First-principles data

formula, case, functional, "ρ×λ figure of merit (constant mean free path, from the isotropic average of the conductivity tensor) [×10⁻¹⁶ Ω m²]"
monoclinic Ni4B3, "r2SCAN-relaxed structure, b < a < c", GGA-PBEsol, 16.1